V_O in a-InGaZnO4 (cooling rate 3 K/ps), independent structural model 8 with 168 atoms / HSE06 + transition-state theory with r2SCAN prefactors (remark: a learned potential made the glass; not checked against measurements; corrected for the glass's own relaxation) / lg(D / cm² s⁻¹) at 100 °C for q = +2 -23.7 / lg(D / cm² s⁻¹) at 200 °C for q = +2 -19.0 / lg(D / cm² s⁻¹) at 300 °C for q = +2 -16.0 / lg(D / cm² s⁻¹) at 400 °C for q = +2 -13.9